{"formula": "cubic diamond (C)", "case": "beryllium-aluminum pair (BeC–AlC), charge 0, spin 1/2, about Cs symmetry, nucleus: C with 4 C at 1.53 to 1.54 Å, 2.41 Å from the atom with the most spin, mean of 2 alike", "xc": "r2SCAN on HSE06 geometries", "remark": "in a test radical the isotropic part was over 25% off the all-electron value", "isotropic ¹³C hyperfine coupling a [MHz]": 18.5, "axial ¹³C hyperfine coupling b (A∥ = a + 2b) [MHz]": 4.92}
{"formula": "4H-SiC", "sg": "P63mc", "case": "C on Si's site next to O on C's site, 4H polytype, charge +1, spin 1/2, on the hexagonal site of C and the quasi-cubic site of Si, about Cs symmetry, nucleus: C with 1 C at 1.56 Å and 3 Si at 1.91 to 1.95 Å, 1.56 Å from the atom with the most spin, mean of 3 alike", "xc": "PBEsol on HSE06 geometries", "isotropic ¹³C hyperfine coupling a [MHz]": -14.3, "axial ¹³C hyperfine coupling b (A∥ = a + 2b) [MHz]": 2.55, "net spin on the atom (in its Voronoi cell) [electrons]": 0.030}